Simulation summary

Task: estimate the harmonic transition-state theory on rev-vdW-DF2 result for the reaction SiH3CH3* → CH3* + SiH3* on Si-terminated TaSi2(10-12) precovered with 7.9 CH3 per nm² (1.53 nm² cell) (remark: this method missed its lab check on clean surfaces' barriers; the surface itself rearranges; the layer rearranges into a higher form than its reference, and a lower one may exist; the layer has a lower arrangement that the search missed; the barrier may be too high, as the path starts above the reactants' lowest state; counts from the reactant's rearranged layer; the top may be too high, as its layer is in a higher form than the reactant's; further bonds break past the saddle).
Answer: log10 k_b (s⁻¹ per site, unit coverages) at 300 °C -4.1

Task: estimate the harmonic transition-state theory on rev-vdW-DF2 result for the reaction Co(tmeda)(C2H4)Cl* → Co(tmeda)Cl* + C2H4* on Co(0001) (tmeda: tetramethylethylenediamine) (remark: this method missed its lab check on barriers; a pose with a barely broken bond is lower; only an estimate, as no saddle converged).
Answer: log10 k_b (s⁻¹ per site, unit coverages) at 300 °C 6.3

Task: estimate the harmonic transition-state theory on r2SCAN+rVV10//rev-vdW-DF2 result for the reaction MoHCp(CO)* → MoH(Cp)* + CO* on Mo(110) (remark: the same calculation in rev-vdW-DF2 missed its lab check on barriers; an adsorbate's ring lies on the surface, and has nearly left its metal; only an estimate, as no saddle converged).
Answer: log10 k_b (s⁻¹ per site, unit coverages) at 300 °C 9.5

Q: What does harmonic transition-state theory on RPBE//rev-vdW-DF2 give for the reaction Al(CH3CH(CH2)CH3)(MeCp)* → Al(CH3CH(CH2)CH3)* + (MeCp)* on Al-terminated D023-ZrAl3(110) (remark: no saddle, as the path falls straight to the products)?
A: The log10 k_b (s⁻¹ per site, unit coverages) at 300 °C is 8.6.